DFT results

Calculations on the gas-phase reaction SnCl2(NMe3) → SnCl2 + NMe3 with a collision-limit estimate on CCSD(T)//PBE0-D3(BJ) (remark: not checked against measurements) yield a log10 of an upper bound on the high-pressure rate constant in s⁻¹ (200 °C) of 5.7, a log10 of an upper bound on the high-pressure rate constant in s⁻¹ (300 °C) of 7.9 and a log10 of an upper bound on the high-pressure rate constant in s⁻¹ (400 °C) of 9.4. With ωB97M-V//ωB97X-D3(BJ), we obtain for gaseous Sn(OH) (name: hydroxotin) a Sn 5p share of the orbital emptied by vertical ionization of 93 % and a root-mean-square radius of the orbital emptied by vertical ionization of 1.9 Å. Calculations on an O atom (bonded to 1 In and 2 Zn at 1.90 to 2.05 Å) in InGaZnO4 (amorphous) (defect-free, quenched sample 3) with DFT (r2SCAN) (remark: such values missed their lab check; a learned potential made the glass) yield a quadrupole coupling C_Q of ¹⁷O of 5.05 MHz and a field-gradient asymmetry η of 0.66. Calculations on an In atom (bonded to 6 O; 3.12 Å from the defect) at interstitial H (charge +1; as a hydroxyl; nearest metals Zn at 2.3 Å, Ga at 2.4 Å, Zn at 2.7 Å, In at 2.8 Å and Ga at 2.9 Å) in amorphous oxide with a metal composition of In:Ga:Zn = 3:1:2 with DFT (r2SCAN) (remark: such values missed their lab check, which had only other elements; a learned potential made the glass) yield a quadrupole coupling C_Q of ¹¹⁵In of -281 MHz and a field-gradient asymmetry η of 0.49. With r2SCAN-D4//ωB97X-D3(BJ), we obtain for the gas-phase dissociative electron attachment e⁻ + SiEtCl3 → SiCl3 + C2H5⁻ (remark: not checked against measurements) a thermochemical threshold energy at 0 K of 3.94 eV. With ωB97M-V/C-PCM//B3LYP-D4 with no outer waters, we obtain for ligand substitution in aqueous medium ([Ti(OH)4(H2O)2] + C6H13NO4 ⇄ [Ti(C6H11NO4)(OH)2] + 4 H2O) (ligand, in any protonation state: bicinate) (remark: not checked against measurements, and ωB97M-V/SMD's mean absolute error on binding constants is 8.1 log units) a log10 of the equilibrium constant at 25 °C of 15.5. With r2SCAN+rVV10, we obtain for the band of the antisymmetric N-H stretch of weakly hydrogen-bonded NH2 bonded to Si (2 modes per cell) at the reacting site before the step N-H* + SiH3(NiPr2) → N-SiH3* + HNiPr2 on β-Si3N4(0001) (NH2: 6.0 nm⁻², NH: 6.0 nm⁻²) (1.5 nm² cell) a mean length of the stretching bonds of 1.011 Å, a Cartesian force constant between the bond's two atoms (along the bond) of 41.9 eV/Å² and a hydrogen-bond length from H to N of 2.24 Å. Calculations on interstitial H in amorphous In-Ga-Zn oxide (In:Ga:Zn = 2:1:3) (162-atom sample no. 3) with HISS (remark: a learned potential made the glass; not checked against measurements) yield a transition level below conduction band (+1/-1, between each charge's most stable site, counting only the hydride at -1) of -0.60 eV and a transition level below conduction band (+1/-1, between each charge's most stable site) of -0.46 eV. With rev-vdW-DF2, we obtain for the reaction HCOOH* → HCO* + OH* on Ru(10-15) precovered with 0.6 cymene per nm² (1.69 nm² cell, cymene: p-cymene) (remark: this method missed its lab check on clean surfaces' barriers; the search may have missed a lower arrangement of the layer) a reverse activation barrier from the separately adsorbed products of 1.49 eV. With HSE06 on r2SCAN geometries, we obtain for the recoil ejection of F from the surface of fluorinated α-Al2O3(1-102), with 8.2 terminal F and 8.2 bridging F per nm² (kick along the outward normal to the F atom, which has 1 F-Al bond to the surface and lies 0.01 Å below the highest atom, 1.22 nm² cell at 0 K) (remark: not checked against measurements) a frozen-atom removal energy (to take neutral F far away with every atom frozen) of 6.76 eV. With RPBE//rev-vdW-DF2, we obtain for a (100)-oriented surface of Rh2Si (rhodium silicide) (space group #62) (outer planes as cut: Rh/Rh/Rh/Si at depths of 0.0/0.3/1.0/1.3 Å, axes: 5.5 × 3.9 × 7.4 Å) (remark: not checked against measurements) a work function of 4.13 eV. With r2SCAN-D4//PBE0-D3(BJ), we obtain for the gas-phase reaction SiH2(NHtBu)2 → SiH(NHtBu) + tBuNH2 (remark: not checked against measurements) a reaction enthalpy at 298 K of 218.7 kJ/mol. Calculations on interstitial Si in BN (space group F-43m) with r2SCAN with HSE06 band edges (remark: a lower state may be missing) yield a highest stable charge of 4 e. Calculations on a Zn atom (neighbours O at 1.88, 2.04, 2.18 and 2.21 Å; H at 1.93 Å; nearest metal Ga at 2.85 Å; 1.93 Å from the defect) at an O vacancy holding one H (charge +1; as H on metal; the missing O was bonded to 2 In and 2 Zn; nearest metals Zn at 2.0 Å, In at 2.2 Å, In at 2.2 Å, Zn at 2.5 Å and Zn at 3.5 Å) in amorphous oxide with a metal composition of In:Ga:Zn = 2:1:1 with HSE06 on r2SCAN geometries (remark: such values missed their lab check; a learned potential made the glass; the sign means little, as η is near 1) yield a quadrupole coupling C_Q of ⁶⁷Zn of -33.2 MHz and a field-gradient asymmetry η of 0.85. Calculations on the point defect Ti_Ta in B-ditantalum pentoxide with hybrid DFT (HSE06) (remark: this charge state isn't settled) yield a distance from the Ti atom to its nearest neighbour, O (charge +1) of 1.76 Å, a displacement of the Ti atom from the lattice site (charge +1) of 0.22 Å, a distance from the Ti atom to its nearest neighbour, O (charge -1) of 1.77 Å, a displacement of the Ti atom from the lattice site (charge -1) of 0.03 Å, a distance from the Ti atom to its nearest neighbour, O (charge -2) of 1.86 Å and a displacement of the Ti atom from the lattice site (charge -2) of 0.04 Å. With DFT (r2SCAN), we obtain for an In atom (bonded to 6 O; 3.86 Å from the defect) at an O vacancy holding one H (charge +1; as H on metal; the missing O was bonded to 1 In, 1 Ga and 1 Zn; nearest metals Ga at 1.9 Å, Zn at 2.3 Å, In at 2.6 Å, Zn at 3.0 Å and In at 3.5 Å) in amorphous oxide with a metal composition of In:Ga:Zn = 4:2:3 (remark: such values missed their lab check, which had only other elements; a learned potential made the glass; the sign means little, as η is near 1) a quadrupole coupling C_Q of ¹¹⁵In of 104 MHz and a field-gradient asymmetry η of 0.97. Calculations on adsorbed OH on NiAl(110) (mixed Al/Ni termination, O precoverage 10.7 nm⁻²) (0.94 nm² cell) with rev-vdW-DF2 (remark: this method missed its lab check on clean surfaces; the surface itself rearranges; an adsorbed state may be short-lived) yield a formation energy (against H2O(g) and H2(g)) of -1.08 eV and a change in adsorption energy from the clean surface (positive if weaker) of -0.35 eV. With a collision-limit estimate on ωB97M(2)//PBE0-D3(BJ), we obtain for the gas-phase reaction GaMe2(SMe) → GaMe2 + SMe (remark: not checked against measurements) a log10 of an upper bound on the high-pressure rate constant in s⁻¹ (200 °C) of -20.5, a log10 of an upper bound on the high-pressure rate constant in s⁻¹ (300 °C) of -13.7 and a log10 of an upper bound on the high-pressure rate constant in s⁻¹ (400 °C) of -8.9. With LAK ΔSCF on r2SCAN geometries, we obtain for an O atom (of a hydroxyl; neighbours Zn at 1.92 Å (which has 4 O), Zn at 2.01 Å (4 O), In at 2.45 Å (6 O); H at 0.988 Å; 0.99 Å from the defect) at interstitial H (charge +1; as a hydroxyl; nearest metals Zn at 2.3 Å, Zn at 2.5 Å, Ga at 2.5 Å, In at 2.9 Å and Ga at 3.0 Å) in amorphous oxide with a metal composition of In:Ga:Zn = 1:1:2 (remark: a learned potential made the glass; without the cell's charged background, about 0.2 eV higher per unit of positive charge) a core-level O 1s binding-energy shift (relative to its element's mean in the defect-free film) of 1.24 eV. Calculations on C on O's site next to a vacancy of O in monoclinic HfO2 (space group P21/c) (charge 0, on the O site with 3 Hf at 2.04 to 2.14 Å and the O site with 4 Hf at 2.14 to 2.25 Å, atom: O with 4 Hf at 2.03 to 2.28 Å, 4.1 Å from the defect) with HSE06 ΔSCF on r2SCAN geometries (remark: such values missed their lab check) yield a core-level O 1s binding-energy shift (relative to the same site in the perfect crystal) of 0.42 eV and a core-level O 1s binding-energy shift (relative to the mean over O's sites in the perfect crystal) of 0.68 eV. With PBEsol on HSE06 geometries, we obtain for the point defect Zr_i in diamond cubic elemental silicon (charge +1, spin 3/2, about Td symmetry, nucleus: Si with 4 Si at 2.34 to 2.47 Å and 1 Zr at 2.81 Å, 2.81 Å from the atom with the most spin, mean of 6 alike) a net spin on the atom (in its Voronoi cell) of 0.123 electrons. With ωB97M-V/SMD//B3LYP-D4 with no outer waters, we obtain for the neutral complex [FeF2(OH)(H2O)3] in water (distorted octahedral, sextet) a lowest Wiberg bond order from Fe to F of 0.39, a highest Wiberg bond order from Fe to F of 0.40, a Wiberg bond order from Fe to hydroxide of 0.55, a lowest Wiberg bond order from Fe to water of 0.14 and a highest Wiberg bond order from Fe to water of 0.15. Calculations on Se replacing one Sn atom in isolated 1L puckered SnSe with dielectric-dependent range-separated hybrid r2SCAN (remark: one charge is never the lowest in HSE06 (negative U); such values missed their lab check) yield a transition level above valence band (+2/+1) of 0.25 eV, a transition level below conduction band (+2/+1) of 1.94 eV and a transition level relative to the vacuum level (+2/+1) of -4.83 eV. Calculations on C2H6 on Ni-terminated δ-Ni2Si(100), indexed with b < a < c with detailed balance with unit sticking on optB88-vdW//rev-vdW-DF2 (remark: the same calculation in rev-vdW-DF2 missed its lab check on binding energies) yield a log10 of the desorption rate constant in s⁻¹ (200 °C) of 10.8, a log10 of the desorption rate constant in s⁻¹ (300 °C) of 11.4 and a log10 of the desorption rate constant in s⁻¹ (400 °C) of 11.8.